Computed values

HgAu₃ in P3̄m1, trigonal
functional: r2SCAN
formation energy from the elements: 0.06 eV atom⁻¹
experimental value: HgAu3 (phase not stated): formation enthalpy -2.5 kJ/mol

CaLa3In2 in P4/mmm, (111) surface
functional: PBEsol
workfunction: 3.12 eV

Pb3Cd2O8 in P63mc, (10-10) surface
functional: r2SCAN
E_surf: 0.97 J m-2

Hg5Se4S in R3m
functional: r2SCAN+rVV10
atomic volume: 28.3 Å3/atom

BeMgSi₂As₄ in I4̄2m, tetragonal, temperature: 300
functional: Boltzmann equation in r2SCAN
r²SCAN-calculated mean κph at 300 K: 39.3 W m-1 K-1
lowest principal lattice thermal conductivity at 300 K from the phonon Boltzmann equation with r2SCAN force constants: 31.74 W m-1 K-1
lattice thermal conductivity anisotropy ratio κ_max/κ_min at 300 K (BTE, r2SCAN): 1.36
average phonon linewidth-to-frequency ratio at 300 K from the Boltzmann transport equation with r2SCAN: 0.40 %
off-diagonal fraction κOD/κL at 300 K (BTE, r2SCAN): 0.25 %

NiCsO₂ in I4̄2d, tetragonal
functional: r2SCAN+U
B0: 69 GPa

Ta8MoGa2Ge in Cccm
functional: r2SCAN
B0: 198 GPa

hexagonal GST124
functional: rev-vdW-DF2
theoretical direct band gap: 0.24 eV

AuSr₂P in Fm3̄m, cubic
functional: HSE06
theoretical direct band gap: 1.28 eV
mass density: 6.27 g/cc
energy above the convex hull of competing phases: 78 meV per atom

Ta₄CoSr₆LiO₁₈ in P3̄, trigonal
functional: the Bethe-Salpeter equation (on r2SCAN's bands)
lowest singlet exciton binding energy from the Bethe–Salpeter equation: 2.043 eV
E(S1) − E(T1): 697.3 meV

ZnCd₂HgSe₄ in P4̄2m, tetragonal
functional: r2SCAN+rVV10
atomic volume: 26.9 Å3/atom

Mg₂Cu₃SbO₆ in R3̄c, rhombohedral
functional: HSE06
theoretical direct band gap: 2.50 eV
theoretical fundamental gap including spin–orbit effects: 2.50 eV